{"formula": "(110)-oriented monoclinic Ag2SrTe2 surface", "sg": "C2/c, No. 15", "case": "film thickness 9.7 Å", "xc": "HSE06", "ionization potential [eV]": 5.01}